Computed values

tetragonal RuCoCuAl (P4mm), shear strain of +3% between the [001] and [110] directions by GGA-PBEsol => mean density of states in a window of roughly ±0.2 eV centred on E_F 1.170 states/eV per atom, mean carrier speed at the Fermi energy 2.582 10⁵ m/s, spin polarisation in the vicinity of the Fermi level -38.68 %, maximum local spin moment 1.054 μB, elastic strain energy 5.144 meV atom⁻¹, τ 4.556 GPa
Ti2Nb2MoNi (P4mm), -3% biaxial strain in the (110) plane by HSE => mean density of states in a window of roughly ±0.2 eV centred on E_F 0.756 states/eV per atom